Simulation summary

Hf3Ti3Au2 (Pmma), 2 + 2 superlattice by DFT (r2SCAN) -> mean interatomic distance between titanium and its 12 nearest neighbouring atoms 2.963 Å